We ran GGA-PBE on monoclinic NbW₂Si₆(0 0 1) (C2/m, #12) (thickness t = 4.5 Å) and found that its electron work function is 4.8 eV.
We ran r²SCAN on orthorhombic ordered Ru₂Ge₀.₅Si₀.₅ (Pmn2₁, #31) and found that its formation enthalpy is -0.2 eV per atom.